Computed values

(100) C15 LaRh$_2$ surface (space group #227), outermost layer a half layer of La, subsurface 2 Rh / r²SCAN / La surface-atom displacement along the outward normal, referenced to the slab center -0.24 angstrom
(10-1) Ta$_2$Se$_3$ surface (space group #11), outermost layer Se, subsurface Se and Se / r²SCAN / Se surface-atom displacement along the outward normal, referenced to the slab center -0.06 angstrom
(112) CuCdF$_4$ surface (space group #140), outermost layer F, subsurface 2 F / r²SCAN / F surface-atom displacement along the outward normal, referenced to the slab center -0.03 angstrom
(103) Ca$_3$Pd$_2$Ag surface (space group #123), outermost layer Ca$_3$Pd$_2$Ag, subsurface Ca$_3$Pd$_2$Ag / r²SCAN / Pd surface-atom displacement along the outward normal, referenced to the slab center -0.38 angstrom / Ag surface-atom displacement along the outward normal, referenced to the slab center -0.04 angstrom
GaAlF6 (space group R-3), (11-20) surface, ending in half a plane of F over half a plane of F and F / r²SCAN / F surface-atom displacement along the outward normal, referenced to the slab center -0.22 angstrom
WO3 (space group Pbcm), (010) surface, ending in O over W / r²SCAN / O surface-atom displacement along the outward normal, referenced to the slab center 0.17 angstrom
(112) calcium acid pyrophosphate surface (space group #15), outermost layer H, subsurface O, O, O and H / r²SCAN / H surface-atom displacement along the outward normal, referenced to the slab center -0.32 angstrom
(010) La$_2$SnS$_5$ surface (space group #55), outermost layer a half layer of SnS, subsurface S / r²SCAN / Sn surface-atom displacement along the outward normal, referenced to the slab center -0.35 angstrom / S surface-atom displacement along the outward normal, referenced to the slab center 0.13 angstrom
Ba3Sc2O7 (space group I4/mmm), (101) surface, ending in half a plane of Ba over O, Ba and O / r²SCAN / Ba surface-atom displacement along the outward normal, referenced to the slab center -0.31 angstrom
Fe2C (space group Pnnm), (110) surface, ending in Fe over Fe and 2 C / r²SCAN / Fe surface-atom displacement along the outward normal, referenced to the slab center -0.04 angstrom
Tl2PdSe2 (space group Pbam), (100) surface, ending in Se over Tl / r²SCAN+rVV10 / Se surface-atom displacement along the outward normal, referenced to the slab center -0.07 angstrom
CdGeO3 ilmenite (space group R-3), (01-12) surface, ending in O over CdO / r²SCAN / O surface-atom displacement along the outward normal, referenced to the slab center 0.00 angstrom
(001) Ba$_2$UO$_2$(PO$_4$)$_2$ surface (space group #2), outermost layer P, subsurface O / r²SCAN / P surface-atom displacement along the outward normal, referenced to the slab center -0.82 angstrom
GdScO3 (space group Pnma), (001) surface, ending in 2 O over O / r²SCAN / O surface-atom displacement along the outward normal, referenced to the slab center -0.27 angstrom
(001) LaIrSiP surface (space group #129), outermost layer P, subsurface La / r²SCAN / P surface-atom displacement along the outward normal, referenced to the slab center 0.03 angstrom
(100) BiRhS surface (space group #198), outermost layer BiS, subsurface Rh / r²SCAN / S surface-atom displacement along the outward normal, referenced to the slab center -0.17 angstrom / Bi surface-atom displacement along the outward normal, referenced to the slab center 0.04 angstrom
(11-212) SrZnCr$_2$O$_8$ surface (space group #148), outermost layer 2 O (out of SrZnCr$_2$O$_8$), subsurface SrZnCr$_2$O$_6$ (out of SrZnCr$_2$O$_8$) and SrZnCr$_2$O$_8$ / r²SCAN / O surface-atom displacement along the outward normal, referenced to the slab center -0.10 angstrom
(001) Zr$_5$N$_2$ surface (space group #15), outermost layer Zr, subsurface Zr and N / r²SCAN / Zr surface-atom displacement along the outward normal, referenced to the slab center -0.47 angstrom
(10-12) SrAg$_2$Te$_2$ surface (space group #164), outermost layer Te, subsurface Ag / r²SCAN+rVV10 / Te surface-atom displacement along the outward normal, referenced to the slab center 0.16 angstrom
(010) BiMgO$_3$ surface (space group #14), outermost layer O, subsurface 2 O / r²SCAN / O surface-atom displacement along the outward normal, referenced to the slab center -0.52 angstrom
(40-1) FeNF$_2$ surface (space group #12), outermost layer F, subsurface Fe / r²SCAN+U+rVV10 / F surface-atom displacement along the outward normal, referenced to the slab center 0.01 angstrom
(101) chalcopyrite TlCuS$_2$ surface, outermost layer a half layer of S, subsurface Tl / r²SCAN / S surface-atom displacement along the outward normal, referenced to the slab center -0.15 angstrom
(10-10) ScAuGe surface (space group #186), outermost layer a half layer of Sc, subsurface AuGe / r²SCAN / Sc surface-atom displacement along the outward normal, referenced to the slab center -0.50 angstrom
AgBSe2 (space group C2/c), (010) surface, ending in 2 Se over Ag / r²SCAN+rVV10 / Se surface-atom displacement along the outward normal, referenced to the slab center 0.07 angstrom
(10-11) Zr$_5$C$_3$N$_2$ surface (space group #166), outermost layer a half layer of Zr, subsurface N, Zr and C / r²SCAN / Zr surface-atom displacement along the outward normal, referenced to the slab center -0.12 angstrom
(001) Sc$_2$GeO$_5$ surface (space group #15), outermost layer a half layer of O, subsurface GeO, Sc, a half layer of O and O / r²SCAN / O surface-atom displacement along the outward normal, referenced to the slab center -0.74 angstrom
(10-10) hexagonal pentavanadium trisilicide surface, outermost layer Si, subsurface V / r²SCAN / Si surface-atom displacement along the outward normal, referenced to the slab center 0.03 angstrom
Nb9VO25 (space group I-4), (120) surface, ending in O over O, O and O / r²SCAN / O surface-atom displacement along the outward normal, referenced to the slab center 0.19 angstrom
(110) TiFeSb surface (space group #216), outermost layer TiFeSb, subsurface TiFeSb / r²SCAN / Ti surface-atom displacement along the outward normal, referenced to the slab center -0.15 angstrom / Fe surface-atom displacement along the outward normal, referenced to the slab center 0.01 angstrom / Sb surface-atom displacement along the outward normal, referenced to the slab center 0.10 angstrom
(100) rock-salt silver fluoride surface (space group #225), outermost layer AgF, subsurface AgF / r²SCAN / Ag surface-atom displacement along the outward normal, referenced to the slab center -0.08 angstrom / F surface-atom displacement along the outward normal, referenced to the slab center 0.06 angstrom
(001) AgHg$_2$AlSe$_4$ surface (space group #121), outermost layer a half layer of Hg, subsurface 2 Se / r²SCAN+rVV10 / Hg surface-atom displacement along the outward normal, referenced to the slab center -1.30 angstrom
Sc2Ni3Pt3 (space group Pmmm), (112) surface, ending in Sc2Ni3Pt3 over Sc2Ni3Pt3 / r²SCAN / Pt surface-atom displacement along the outward normal, referenced to the slab center -0.04 angstrom / Sc surface-atom displacement along the outward normal, referenced to the slab center 0.10 angstrom / Ni surface-atom displacement along the outward normal, referenced to the slab center -0.11 angstrom